Calculated properties

| compound | space group | case | functional | calculated largest eigenvalue gap in the neighborhood of the Fermi level [eV] | calculated HOMO-LUMO gap [eV] |
|---|---|---|---|---|---|
| AsS$_2$ | P2$_1$ | zinc dopant on an arsenic site (Zn$_{\mathrm{As}}$) (site 3 of 4), substituted fraction x = 1/8 | GW (G0W0 from r2SCAN) | 1.401 | 0.662 |